Simulation summary

crystal	symmetry	case	method	remark	result	experiment
ordered In0.25Ga0.75Sb	P-43m, #215	-	r²SCAN+rVV10	-	volume 30 Å3/atom	-
Cs2HgSiTe4	C2/c, #15	-	DD-r²SCANH with spin-orbit coupling	-	computed bandgap 2.1 eV	-
ordered InAs0.25P0.75	P-43m, #215	temperature: 300	Boltzmann equation in PET-MAD, on a structure that the potential relaxed and DFT didn't	-	mean phonon thermal conductivity κ_ph at 300 K from the Peierls-Boltzmann equation with a learned interatomic potential 42.17 W m-1 K-1; largest principal value of the lattice thermal conductivity tensor at 300 K (machine learning interatomic potential, phonon BTE) 42.17 W m-1 K-1; Boltzmann-transport lattice thermal conductivity κ_l along the poorest-conducting direction at 300 K from a machine-learned force field 42.17 W m-1 K-1; κ_L,max/κ_L,min at 300 K (MLIP, BTE) 1.00; mean lattice contribution to the thermal conductivity at 300 K with all elements monoisotopic (Boltzmann equation, machine-learnt potential) 42.32 W m-1 K-1; average phonon linewidth-to-frequency ratio at 300 K from the Boltzmann transport equation with a machine-learned interatomic potential 0.69 %	-
orthorhombic PdSe2	-	start: HSE06, carriers: electrons	G0W0@HSE06, with spin-orbit coupling where it matters, at 300 K	-	n-type DOS effective mass m_d* at the G₀W₀ level 1.02 mₑ	-
Fe5Co7Si4	P-43m, #215	-	r2SCAN meta-GGA	-	net magnetic moment μ 1.4 Bohr magnetons per atom	-
Mn4Fe	P213, #198	double counting: fixed, bands: r2scan, kelvin: 600	r²SCAN+DMFT at 600 K with a fixed double counting, paramagnetic, with an assumed rate for phonons	-	DMFT-calculated specific electrical resistance at 600 K 142 μΩ cm; DFT+DMFT thermopower S(600 K) -5 uV/K	-
Zn(NO3)2	R-3, #148	-	BSE on r²SCAN	-	X-ray linear dichroism (XLD) at the nitrogen K edge 21.55 Mb; BSE depth of the lowest-energy N K-edge XAS peak below the CBM 5.6 eV	-
GaTeBr	Pnnm, #58	-	r2SCAN meta-GGA	the doped crystal may be unstable	electron-phonon coupling strength calculated with r2SCAN for 0.05 added electrons per atom 3.50; α²F-weighted log-average phonon energy from r2SCAN with 0.05 excess electrons per atom 5.5 meV; superconducting critical temperature T_c at an electron doping of 0.05 per atom (anisotropic theory, r2SCAN) 18.4 K; T_c at 0.05 e/atom electron doping (r2SCAN) 18.1 K	-
beta-NaGaO2	-	-	r2SCAN meta-GGA	-	ρ_calc 3.95 g/cm^3; decomposition energy (negative if stable) -115 meV/atom; atomisation energy per atom 4.44 eV per atom	density 3.91 g/cm³ (β-NaFeO2 type)
TlSn2Br5 (012) surface	Pna21, #33	-	r²SCAN+rVV10	-	surface energy γ 0.2 J/m^2	-
Sc3O4F	Cmcm, #63	-	r2SCAN meta-GGA	-	compression modulus 134 GPa	-
Sr2HgGe	Fm-3m, #225	-	r2SCAN meta-GGA	-	modulus of rigidity (G) 28 GPa; elastic modulus 66 GPa	-
Hf2BeSi	Amm2, #38	spin-orbit: if heavy	Ziman's formula (on r²SCAN's electron-phonon coupling, with PBEsol's spin-orbit correction)	-	phonon-limited (1/ρ)(dρ/dT) at T = 300 K 0.382 % per K	-
Ta10Ga5GeC2 (100) surface	P1, #1	-	r2SCAN meta-GGA	-	surface energy γ 2.0 J/m^2	-
Si3P4	P21/m, #11	-	r2SCAN meta-GGA	-	compression modulus 20 GPa	-
Mg14CdZnO16	P4/mmm, #123	-	r2SCAN meta-GGA	-	modulus of rigidity (G) 119 GPa; elastic modulus 289 GPa	-
hexagonal GaS	-	-	PBEsol, with HSE06's band energies	-	acoustic-mode share of the resistance to electron transport, to the nearest 5 percent 10 %; τ_m (electrons) 13 fs; mobility of electrons along the most favourable axis, calculated with full matrix elements 50 cm²/Vs; absolute value of the Seebeck coefficient S at n = 10¹⁸ cm⁻³ (n-type, same model) 570 uV/K; conduction-band density-of-states mass from the HSE06 band structure 2.78 mₑ; μ_e ⊥ c (tetragonal, trigonal or hexagonal) 50 cm²/Vs	-
Ru2B	Pnnm, #58	-	HSE06 hybrid DFT	-	computed bandgap 0.0 eV	-
BaLa4O6	C2/m, #12	-	r2SCAN meta-GGA	-	reflectance difference between polarizations at 633 nm 40 points; avg. imaginary dielectric constant from band-to-band transitions (800–2500 nm) 7.9; volume-normalized absorption cross-section of a small spherical particle in water, averaged over λ = 700–1350 nm 25.6 μm² per μm³; volume-normalized absorption cross-section of a small spherical particle in water, averaged over λ = 400–700 nm 13.2 μm² per μm³	-
hexagonal TaSi2 (21-30) surface	-	-	r²SCAN+rVV10	-	surface energy γ 2.6 J/m^2	-
orthorhombic Bi2SiO5	Cmc21, #36	gap: G0W0, wavelength: 193, period: 100, width: 30, height: 150	r²SCAN+rVV10 with the gap of G0W0@r²SCAN, with independent particles	-	film n at 193 nm 3.22; Im(ñ) of the film at 193 nm 0.72	-
Sn4O7	P42/m, #84	-	r²SCANh	-	formation enthalpy -1.7 eV per atom	-
CuAlSi2P4	I-42m	-	HSE06 hybrid DFT	-	volume 18 Å3/atom	-
Cs4VSe4	P42/nmc, #137	-	r2SCAN meta-GGA	the magnetic order is undecided	net magnetic moment μ 0.1 Bohr magnetons per atom	-